## HCl adsorbed on fluorinated wurtzite ZnO(0001), with 5.6 bridging F per nm², coverage 0.92 per nm², reacted: split into Cl (on Zn) and H (on O), 1 Cl-H bond opened
r²SCAN+rVV10 results
remark: the slab has an unscreened polarization field
net Bader charge on the adsorbate's original atoms: -0.04 e
vacuum level shift on adsorption: 0.18 eV

## O_Si defect 0.5 Å beneath the Si/Ti-terminated (131) surface of C54 TiSi2, lattice parameters a < b < c, O moves off the lattice site on relaxation
r²SCAN+rVV10 on rescaled rev-vdW-DF2 geometries results
remark: the same calculation in rev-vdW-DF2 missed its lab check on pure metals
substitution energy (O taken from gaseous H2O minus H2, Si returned to solid Si): -0.28 eV
segregation energy (from the like site 4.6 Å deep, negative if this site is favored): -2.01 eV

## B- and P-doped silica glass with B:P:Si = 3:2:14 (simulated as Si28B6P4O75), reaction B-O + H2O → B-OH + H-O of one molecule with one B-O bond, mean of representative bonds, n = 3
PBE0-D3(BJ) on r²SCAN+rVV10 geometries results
remark: barely checked against measurements; the glass is a bond-switching model; probably about 0.2 eV too low, to judge by coupled cluster on molecules
transition-state energy (relative to the free gas and the empty glass): 0.88 eV
activation barrier (from the molecule's lowest state beside the bond): 1.32 eV

## the (10-11)[1-210] symmetric tilt grain boundary in hcp Hf
r2SCAN results
remark: not checked against measurements
work of separation: 3.73 J/m²

## Y–Ge co-doped polar o-phase ZrO2 (Pca2_1) with Y on 6.25% and Ge on 3.12% of cation sites, compensated by vacancies on 1.56% of O sites, stress-free boundary conditions, one quasirandom Zr29Y2GeO63 simulation cell, whole-cell polarization switching that swaps polar and spacer layers
r²SCAN+rVV10 results
remark: not checked against measurements
switching barrier: 30.7 meV per formula unit
energy of the reversed state relative to the start, with the dopants left in place: 22.7 meV per formula unit
spontaneous polarization (half the charge switched along c): 45.1 μC/cm²

## the aqueous oxidation of the Ge-H bond of GeH(GeH3)2-H (a cluster model of germanium) by HO2⁻, 1 further explicit water, etchant at 1 mol/L, one-step oxidation
ωB97M-V/SMD//B3LYP-D4 results
remark: this method missed its lab check; the change with temperature is unreliable; probably too high, as this functional overestimates saddles with a long O-O bond; with so few waters the separated reactants lie too high, so the etchant seems too reactive; ωB97M-V's barriers for Ge and SiGe are far above those from measured etch rates
Gibbs energy barrier at 80 °C (largest rise from the reactants or any minimum reached first): 136.7 kJ/mol
log10 of the Eyring rate per bond in s⁻¹ (80 °C, 1 mol/L of etchant): -7.3

## second transition state in the aqueous cleavage of the Ge-Ge bond of Ge(GeH3)(OH)2-GeH3 (a cluster model of germanium) by HF2⁻, 3 further explicit waters, etchant at 1 mol/L, associative path; at this point: Ge-Ge breaks and H transfer
ωB97M-V/SMD//B3LYP-D4 results
Ge-Ge Wiberg bond order (bond to the leaving group): 0.28
intrinsic atomic orbital charge on the central Ge: 1.27 e
intrinsic atomic orbital charge on the leaving Ge: -0.27 e

## gas-phase reaction BCl3 → BCl2 + Cl
optB88-vdW//PBE0-D3(BJ) results
remark: not checked against measurements
reaction enthalpy at 298 K: 479.7 kJ/mol

## gas-phase dissociation C6H5Br⁻ → C6H4Br⁻ (SMILES Brc1[c]cccc1) + H, parent molecule: bromobenzene
ωB97M-V//ωB97X-D3(BJ) results
remark: not checked against measurements
dissociation energy at 0 K: 3.09 eV

## pristine Mo(110), reaction MoO2(acac)2 → C10H13MoO6* + H* (by C-H scission; MoO2(acac)2 = bis(acetylacetonato)dioxomolybdenum) at a full inhibitor layer of (dimethylamino)trimethylsilane (bound by SiMe3(NMe2) → SiC5H14N* + ½ H2; 2.0 per nm²), supercell area of 1.54 nm²
optB88-vdW//r²SCAN+rVV10 results
remark: not checked against measurements; a higher saddle may lie on the way; an unconfirmed saddle; the inhibitors move aside, over an unknown barrier
transition-state energy (relative to the separated reactants): -2.77 eV
activation barrier (from the adsorbed state): 0.45 eV
shift of the transition-state energy by the inhibitor (inhibited less uninhibited surface, each at its best site): 2.96 eV

## BaCuSn2 [No. 63], r2SCAN cell and atomic positions, with b > a > c
r²SCAN + SOC + Boltzmann transport with a constant relaxation time results
remark: the same calculation in r2SCAN missed its lab check on Hall coefficients for a constant mean free path; so anisotropic that a polycrystal's value can lie far from the mean
ordinary weak-field Hall coefficient at 295 K (negative if electron-like) (field along a): 5.04 ×10⁻¹⁰ m³/C
ordinary weak-field Hall coefficient at 295 K (negative if electron-like) (field along b): -2.09 ×10⁻¹⁰ m³/C
ordinary weak-field Hall coefficient at 295 K (negative if electron-like) (field along c): -0.786 ×10⁻¹⁰ m³/C
ordinary weak-field Hall coefficient at 295 K (negative if electron-like) (averaged over directions): 0.724 ×10⁻¹⁰ m³/C

## LuCoGa5 [No. 123], relaxed using the r2SCAN functional
HSE06 results
mean Fermi velocity: 9.27 ×10⁵ m/s

## SiH3 on Co/Si-terminated CoSi2(110)
r²SCAN+rVV10//rev-vdW-DF2 results
remark: the same calculation in rev-vdW-DF2 missed its lab check
formation energy (against SiH4(g) and H2(g)): -1.23 eV

## Ir(211) with adsorbed NH3
RPBE//rev-vdW-DF2 results
remark: the same calculation in rev-vdW-DF2 missed its lab check
adsorption energy (negative if bound): -0.95 eV

## InGaZnO4 (amorphous, low density, 5.24 g/cm³), O atom (bonded to 1 In, 1 Ga and 1 Zn; 2.72 Å from the defect) at interstitial H (charge -1; as a hydroxyl; nearest metals Zn at 2.5 Å, In at 2.7 Å, In at 2.7 Å, Zn at 3.1 Å and In at 3.3 Å)
HSE06 on r²SCAN geometries results
remark: such values missed their lab check; a learned potential made the glass; it may ionize in a larger cell; metals trap two of the electrons, and in HSE06 such forms are almost never as stable as charge +1; includes a lasting rearrangement of the glass
quadrupole coupling C_Q of ¹⁷O: -5.42 MHz

## the gas-phase dissociative ionization e⁻ + GeH3(iBu) → GeH3 + iBu⁺ (rearranged) + 2 e⁻
CCSD(T)//ωB97X-D3(BJ) results
remark: not checked against measurements
thermochemical threshold energy at 0 K: 9.83 eV

## dissociation of adsorbed CHCC into adsorbed CH and C2 on the Al-terminated Al3Ta(110) surface
r²SCAN+rVV10//rev-vdW-DF2 results
remark: not checked against measurements
reaction energy (each species adsorbed separately): 1.54 eV

## gas-phase ligand exchange Nb(N(CH3)2)5 + AlH3 → NbH(N(CH3)2)4 + AlH2(N(CH3)2)
ωB97X-D3(BJ) results
Nb-H distance (new bond in the first product): 1.74 Å
Nb-H Mayer bond order (new bond in the first product): 0.91
Hirshfeld charge on the Nb in the first product: 0.76 e
Al-N distance (new bond in the second product): 1.77 Å
Al-N Mayer bond order (new bond in the second product): 1.20
Hirshfeld charge on the Al in the second product: 0.49 e

## gaseous ZrCl(OH), name: chloro(hydroxo)zirconium
ωB97M-V//ωB97X-D3(BJ) results
remark: not checked against measurements
anion vertical detachment energy: 1.14 eV

## ZnTe (zinc telluride) [No. 216], H(Te) defect
DD-RSH-CAM results
distance from the H atom to its nearest neighbour, Zn (charge +1): 1.80 Å
displacement of the H atom from the lattice site (charge +1): 0.93 Å
distance from the H atom to its nearest neighbour, Zn (charge -1): 1.66 Å
displacement of the H atom from the lattice site (charge -1): 1.43 Å
distance from the H atom to its nearest neighbour, Zn (charge -2): 1.64 Å
displacement of the H atom from the lattice site (charge -2): 1.57 Å

## amorphous In-Ga-O with In:Ga = 1:5, O atom (bonded to 1 In and 2 Ga; 3.97 Å from the defect) at an O vacancy holding one H (charge +1; as H on metal; the missing O was bonded to 3 Ga; nearest metals Ga at 2.0 Å, Ga at 2.2 Å, Ga at 2.7 Å, Ga at 3.0 Å and Ga at 3.3 Å)
r2SCAN results
remark: not checked against measurements; a learned potential made the glass; includes a lasting rearrangement of the glass; without the cell's charged background, about 0.2 eV higher per unit of positive charge; with the core hole its sign may differ
initial-state O 1s binding-energy shift (relative to its element's mean in the defect-free film): -0.01 eV
initial-state O 1s binding-energy shift (relative to the same atom without the defect): 0.05 eV

## diamond-cubic germanium [No. 227], Pd(Ge) defect, neutral point defects, number density 1·10²⁰ cm⁻³
PBEsol (partly with r²SCAN force constants) + T-matrix and Boltzmann transport results
remark: the same calculation in r2SCAN missed its lab check; the change in the bonds probably reaches beyond the atoms calculated; rough, as its electronic state depends on the k-points; the host's gap nearly or wholly closes in this functional; rough, as an atom is too loosely held to be harmonic; the force constants are rough
lattice thermal conductivity at 200 K: 17.9 W/(m K)
lattice thermal conductivity at 400 K: 12.5 W/(m K)
lattice thermal conductivity at 600 K: 9.57 W/(m K)

## gas-phase reaction B(NEtMe)3 + HF → BF(NEtMe)2 + HNEtMe
CCSD(T)//PBE0-D3(BJ) results
remark: not checked against measurements; the barrier from the reactants' complex may be much higher
activation enthalpy at 298 K (one step, from separated reactants): 48.9 kJ/mol

## hydroxyl-covered monoclinic HfO2(-111) with OH densities of 2.3 nm⁻² (terminal) and 2.3 nm⁻² (bridging), Si atom (in SiH3; bonded to 3 H, and to 2 O of the surface) of reacted SiH3Cl (split into SiH3 (on Hf and O) and Cl (on Hf)), adsorbed at an areal density of 0.76/nm²
PBEsol ΔSCF on r²SCAN+rVV10 geometries results
remark: its lab check passed, but had no case like this; other products may be lower
core-level Si 2p3/2 binding energy (from the vacuum level of the adsorbate-free surface, calibrated to one measured line): 106.48 eV

## interstitial molecular H2 in amorphous In-Ga-Zn-O with In:Ga:Zn of 2:2:1, mean over sites next to voids
DD-PBE0 + transition-state theory with r²SCAN prefactors results
remark: a learned potential made the glass; not checked against measurements
log10 of the lowest-barrier hop's rate per second (charge 0, from H2 to one H on metal and a hydroxyl, at 100 °C): 3.4
log10 of the lowest-barrier hop's rate per second (charge 0, from H2 to one H on metal and a hydroxyl, at 250 °C): 5.9
log10 of the lowest-barrier hop's rate per second (charge 0, from H2 to one H on metal and a hydroxyl, at 400 °C): 7.2

## gas-phase ligand-exchange reaction AlF3 + SiH3N(CH3)2 → Al(N(CH3)2)F2 + SiH3F
collision-limit rate theory on ωB97M-V//ωB97X-D3(BJ) results
remark: not checked against measurements; no saddle was found, and the real rate may be far lower; the pair may be trapped as a complex
log10 of an upper bound on the reaction probability per collision (100 °C, high-pressure limit): -0.5
log10 of an upper bound on the reaction probability per collision (200 °C, high-pressure limit): -0.5
log10 of an upper bound on the reaction probability per collision (300 °C, high-pressure limit): -0.6
log10 of an upper bound on the reaction probability per collision (400 °C, high-pressure limit): -0.6

## wurtzite AlN with Mg on 8.33% of the cation sites and O on 8.33% of the anion sites, stress-free, one quasi-random Al44Mg4N44O4 cell
PBEsol results
remark: the same calculation in r2SCAN+rVV10 missed its lab check
electromechanical coupling kt²: 9.0 %

## the aqueous cleavage of the Hf-O bond of Hf(OH)3-OSi(OH)3 (a cluster model of a silicate of Hf) by acid hydrolysis with H3O⁺, 3 further explicit waters, etchant at 1 mol/L, hydrolysis
ωB97M-V/C-PCM//B3LYP-D4 results
remark: this method missed its lab check; includes the metal's uptake of water; the metal may hold too few waters; forms with a further bridge, which can be much lower, were left out
Gibbs energy of the reactant complex relative to the separated reactants (25 °C): -84.5 kJ/mol
Gibbs energy of the transition state relative to the separated reactants (Hf-O breaks, 25 °C): 1.9 kJ/mol
Gibbs energy of the product complex relative to the separated reactants (25 °C): -61.9 kJ/mol

## the aqueous cleavage of the Sn-O bond of Sn(CH3)(OH)2-OSn(OH)2CH3 (a cluster model of a tin-oxo resist) by two HF, 3 further explicit waters, etchant at 1 mol/L, its parts already together, a path on which the metal first binds the new group
LC-ωPBE-D3(BJ)/SMD//B3LYP-D4 results
remark: this method missed its lab check; no saddle was found, so a constrained structure stands in for it; includes the metal's uptake of water; the metal may hold too few waters; forms with a further bridge, which can be much lower, were left out
Gibbs energy of the third transition state relative to the separated reactants (Sn-F forms, 25 °C): -17.6 kJ/mol

## ZnS (zinc(II) sulfide) [No. 216], γ-line for a rigid shift of 1/2[1-10] on the (111) plane, glide-set plane
r2SCAN results
remark: not checked against measurements
unstable stacking fault energy (relaxed only along the normal): 2833 mJ/m²
fraction of the slip at the energy's maximum (relaxed only along the normal): 0.5
greatest restoring stress (relaxed only along the normal): 26.50 GPa

## decomposition of adsorbed Ti(CH3CH(CH2)CH3)I3 to adsorbed TiI3 and CH3CH(CH2)CH3 on the aluminum-terminated (110) surface of γ-TiAl
harmonic transition-state theory on RPBE//rev-vdW-DF2 results
log10 of the forward rate constant in s⁻¹ (200 °C): 9.9
log10 of the forward rate constant in s⁻¹ (300 °C): 10.4
log10 of the forward rate constant in s⁻¹ (400 °C): 10.8
log10 of the backward rate constant in s⁻¹ (300 °C, per site at unit coverages): 6.1

## atomic Cl adsorbed on amorphous SiO2 with 4.1 Si-CH3 per nm², coverage 0.69 per nm²
HSE06-D3//r²SCAN+rVV10 results
remark: not checked against measurements; one small patch, and a learned potential made the glass; at best metastable, as a reacted form is lower in r2SCAN+rVV10
adsorption energy (negative if bound): -0.33 eV
adsorption energy (against half a free Cl2 molecule): 0.98 eV